DFT results

rev-vdW-DF2 predicts that the band of the Si-O stretch of OH bonded to Si (2 modes per cell) at the reacting site before the step O-Ru(C5H5)* + H2O + H2O → O-Ru(OH)* + CpH + H2O (earlier: RuCp2 binds at O-H and loses Cp as CpH) on low-cristobalite SiO2(101) (single-silanol coverage: 4.9 nm⁻²) (1.6 nm² cell) (remark: not checked against measurements) has an infrared band strength per cell for out-of-plane polarisation of 100 km/mol.